When an In atom (neighbours O at 2.13, 2.16, 2.18 and 2.19 Å; H at 1.78 Å; nearest metal Zn at 3.13 Å; 1.78 Å from the defect) at interstitial H (charge -1; as H on metal; nearest metals In at 1.8 Å, Zn at 2.5 Å, Ga at 2.9 Å, In at 3.1 Å and Ga at 3.1 Å) in non-crystalline InGaZnO₄ formed by cooling at 3 kelvin per picosecond is calculated with r2SCAN ΔSCF (remark: not checked against measurements; a learned potential made the glass; usually not the lowest form at this charge; includes a lasting rearrangement of the glass; without the cell's charged background, about 0.2 eV higher per unit of positive charge), the ΔBE(In 3d) relative to the In mean in the defect-free film is -0.24 eV. We ran r2SCAN on cubic Al₃Sc (scandium trialuminide) (No. 221) (L12 structure, in biaxial tension in (110), equal strains in the plane, free along its normal) and found that its through-thickness strain at 0.8% equibiaxial strain is -0.3 %, its through-thickness strain at 2% equibiaxial strain is -0.7 %, its through-thickness strain at 4% equibiaxial strain is -1.3 %, its through-thickness strain at 6% equibiaxial strain is -1.8 %, its through-thickness strain at 8% equibiaxial strain is -2.3 % and its through-thickness strain at 10% equibiaxial strain is -2.8 %. We ran harmonic transition-state theory on r2SCAN+rVV10//rev-vdW-DF2 on the reaction Si2H6* → SiH3SiH2* + H* on Co/Si-terminated CoSi(100) precovered with 0.6 iPr-dad per nm² (1.56 nm² cell, iPr-dad: 1,4-diisopropyl-1,4-diazabutadiene) (remark: the same calculation in rev-vdW-DF2 missed its lab check on clean surfaces' barriers; it may split as it lands; the slab's lower magnetic state isn't used) and found that its base-10 logarithm of the forward reaction rate constant in s⁻¹ at 200 °C is 10.8, its base-10 logarithm of the forward reaction rate constant in s⁻¹ at 300 °C is 11.1 and its base-10 logarithm of the forward reaction rate constant in s⁻¹ at 400 °C is 11.4. We ran r2SCAN on HSE06 geometries on Zr-site Y neighboring Zr-site Ta in m-zirconium dioxide (charge -1, spin 1/2, about C1 symmetry, nucleus: Zr with 7 O at 2.01 to 2.31 Å, 3.93 Å from the atom with the most spin) and found that its net spin within the atom's Voronoi cell is 0.035 electrons.